Q: What does r²SCAN+U, with faces that a learned potential relaxed and DFT didn't give for Mn7F16 in P-1?
A: The formation energy of a 5 nm particle, from slabs that a learned potential relaxed and DFT didn't is -2.814 eV per atom.

Q: What does r²SCAN+U give for Ba7Ti20IrO36 in P1?
A: The volume is 12 Å³ per atom.

Q: What does r2SCAN meta-GGA give for Y3AgN (yttrium silver nitride) in No. 221?
A: The volume is 22 Å³ per atom.

Q: What does r2SCAN meta-GGA give for Sc2W3Ge4 (scandium tungsten germanide) in No. 62?
A: The energy of formation is -0.4 eV per atom.

Task: estimate the r2SCAN meta-GGA result for Bi3InTa4O16 in P2.
Answer: hole self-trapping energy 0.535 eV and depth of the self-trapped hole's level 2.01 eV

Task: estimate the r2SCAN meta-GGA result for TaV5C3 (tantalum vanadium carbide) in No. 12.
Answer: net moment 0.0 μB per atom

Task: estimate the r2SCAN meta-GGA result for Ta12Al8CN3 in R32 (no spin).
Answer: volume 14 Å³ per atom

Q: What does r2SCAN meta-GGA give for HoPd2Si (holmium palladium silicide) in No. 62?
A: The shear modulus is 54 GPa and the Young's modulus is 143 GPa.

Q: What does a fit to the RPA's screening (on r²SCAN's bands) give for HgZn2Te3 (mercury zinc telluride) in No. 9?
A: The inverse range of the screening is 1.16 Å⁻¹.

Task: estimate the r2SCAN meta-GGA result for the (100) surface of layered perovskite Sr2MoO4 in No. 139.
Answer: surface energy 1.1 J/m²

Task: estimate the r²SCAN+rVV10 result for the (001) surface of TiSeI in P21/m.
Answer: work function 5.0 eV

Q: What does r2SCAN meta-GGA give for ScGe in Fm-3m (no spin)?
A: The volume is 21 Å³ per atom.

Q: What does a fit to the RPA's screening (on r²SCAN's bands) give for Sr2(O2)F2 in C2/m?
A: The inverse range of the screening is 1.45 Å⁻¹.

Q: What does r2SCAN meta-GGA give for the (100) surface of YZr5N4 in C2/m?
A: The surface energy is 1.5 J/m².

Task: estimate the DFT-LDA result for the (107) surface of Ti-Ta-Mo compound Ti2Ta3Mo4 in No. 139.
Answer: surface energy 2.8 J/m²

Task: estimate the r2SCAN meta-GGA result for Pr2HgSi2 (praseodymium mercury silicide) in No. 127.
Answer: mean energy of a set of vacancies 1.60 eV